Calculated properties

At the r2SCAN level, iron cobalt zinc oxide (FeCo3Zn4O8) in Cm shows a magnetic moment of 0.44 μ_B/atom. According to MS2, cesium manganese phosphide (CsMnP) in P4/nmm (ferromagnetic) has a magnetic moment of 0.66 μ_B/atom. According to PBE, a sheet of Bi2Te3 has an ionization potential of 5.21 eV. At the revPBE level, silica (SiO2) in I41/amd (under biaxial strain of +3% in the (100) plane) shows an energy relative to the unstrained structure of 20.49 meV/atom and an average of the two in-plane principal stresses (tension taken as positive) of 11.61 GPa.